trigonal Pb5CdS6 (space group No. 164), (10-10) slab, 3.6 Å film by HSE06 hybrid DFT → theoretical energy gap 1.53 eV
YMn4Si2 (space group Cmmm), neutral Si-on-Mn antisite (6-fold site), 28-atom cell, from the pure elements by PET-OMat-S (machine-learned potential) → E_f 0.41 eV
monoclinic YSc3Al2N6 (space group No. 12), neutral vacancy on the nitrogen sublattice (next to 3 Al, 2 Sc and 1 Y), 36-atom cell, from the pure elements by r2SCAN+SOC (remark: doubtful: it includes the strain energy of another functional's geometry) → E_f 3.76 eV
cubic TaVRuAl (space group No. 216) by PET-OMat-S (machine-learned potential) → G_VRH 94.68 GPa, Hill Young's modulus E_H 244.0 GPa, elastic constant C11 293.8 GPa, elastic constant C12 141.3 GPa, elastic constant C44 109.4 GPa, Poisson's ratio (Hill) 0.288